r²SCAN predicts that a neutral Ga-on-Ag antisite in Ag2Ga3Al6 in R-3m (44-atom cell) has a mean radial shift ⟨Δr⟩ of the defect's first neighbours (negative if inward) of 0.004 Å and a largest displacement of a host atom of 0.027 Å.
r²SCAN predicts that a neutral Cs_{i} center in CsTe2O6 in Fd-3m (relative to the pure elements, supercell of 36 atoms) has an E_f of 1.13 eV.
HSE06 gives the (110) surface of TaAu2Cu in P4mm (6.1 Å film) a calculated energy band gap of 0.00 eV.
HSE06 gives niobium nickel silicide (NbNi2Si2) in I4/mmm a calculated energy band gap of 0.00 eV.
HSE06 gives a Cl_{F} center in yttrium selenide fluoride in P4/nmm (substituted fraction x = 1/16) a calculated width of the largest electronic gap close to E_F of 1.873 eV and a calculated energy separation between the highest filled and lowest empty states of 1.873 eV.
PBEsol gives the Ru-Rh-Co compound Ru2RhCo5 in P3m1 (remark: doubtful) a DOS within ~0.4 eV of E_F of 1.129 states/eV per atom, a spin polarisation of the electronic states near the Fermi level of -11.02 % and a maximum local spin moment of 1.774 μB.
RS-DDH gives KTeOF3 in P2_1 a calculated width of the largest electronic gap close to E_F of 8.325 eV and a calculated energy separation between the highest filled and lowest empty states of 8.325 eV.
HSE06 gives the Zr-Ru compound Zr5Ru in P4/mmm a calculated energy band gap of 0.00 eV.
vdW-DF3-opt1 predicts that SnGeC5Si in I-4 has a calculated energy band gap of 1.07 eV.
BEEF-vdW predicts that iron aluminum silicide (Fe5AlSi4) in P4/mmm (remark: doubtful: it includes the strain energy of another functional's geometry) has a formation enthalpy of -0.46 eV atom⁻¹.
PBEsol gives the Co-Pd compound Co4Pd in R-3m a B_0 of 227 GPa.
r²SCAN predicts that Ga7P2As3Sb2 in R3m has an a-axis length of 4.060 Å and a length of lattice vector c of 69.72 Å.